Simulation summary

Pd3Au2Al2 (C2/m) | r2SCAN | density of states at the Fermi energy 0.30 per eV per atom
Mn3TiP6Te2O24 (R3, no. 146) | r²SCAN+U | electron effective mass 12.00 mₑ